Calculated properties

crystal & symmetry & functional & density [g/cm³] & energy above competing phases [meV/atom] & cohesive energy [eV/atom] & states at Fermi level [per eV per atom] \\
\hline
GdPd$_2$O$_4$ & #88 & r2SCAN meta-GGA & 8.53 & -20 & 5.13 & 0.46 \\